According to r2SCAN, MnIr8 [No. 139] has a net moment of 0.14 μB per atom.
According to r2SCAN, KMgAsO4 [No. 148] has a net moment of 0.00 μB per atom.
According to r2SCAN+rVV10, HoZnAsO [No. 129] (remark: 4f moments left out) has a net moment of 0.00 μB per atom.
According to r2SCAN, Mn6Co5Ge [No. 65] has a net moment of 2.21 μB per atom.
At the HSE06 level, SrBi2O6 [No. 162] shows a net moment of 0.00 μB per atom.
At the r2SCAN level, Mg2InGe2 [No. 127] shows a net moment of 0.00 μB per atom.
At the r2SCAN+rVV10 level, BeAl2SiN4 [No. 121] shows a net moment of 0.00 μB per atom.
According to r2SCAN, NaZr2AsTe2 [No. 164] has a net moment of 0.00 μB per atom.